Simulation summary

BaHfN2 in P4/nmm, no. 129 was studied in full matrix elements in PBEsol, on HSE06's bands, where its electron mobility calculated with full electron–phonon matrix elements equals 83 cm²/(V s).

Within full matrix elements in PBEsol, on HSE06's bands, YInN2 in Pmma, no. 51 is found to have an electron mobility calculated with full electron–phonon matrix elements of 390 cm²/(V s).

Within full matrix elements in PBEsol, on HSE06's bands, Ga2SiTe in I-42d, no. 122 (carriers: electrons) is found to have an electron mobility calculated with full electron–phonon matrix elements of 230 cm²/(V s).

LiBaP in P63/mmc was studied in full matrix elements in PBEsol, on HSE06's bands, where its electron mobility calculated with full electron–phonon matrix elements equals 52 cm²/(V s).

Within full matrix elements in PBEsol, on HSE06's bands, DyGaO3 (dysprosium orthogallate) in Pnma, no. 62 is found to have an electron mobility calculated with full electron–phonon matrix elements of 120 cm²/(V s).

Within full matrix elements in PBEsol, on HSE06's bands, Cd2ZnSe3 in Imm2, no. 44 is found to have an electron mobility calculated with full electron–phonon matrix elements of 870 cm²/(V s).

Within full matrix elements in PBEsol, on HSE06's bands, PtS2 (platinum(IV) sulfide) in R-3m, no. 166 is found to have an electron mobility calculated with full electron–phonon matrix elements of 160 cm²/(V s).

Sr2La2O5 in Cmce, no. 64 was studied in full matrix elements in PBEsol, on HSE06's bands, where its electron mobility calculated with full electron–phonon matrix elements equals 16 cm²/(V s).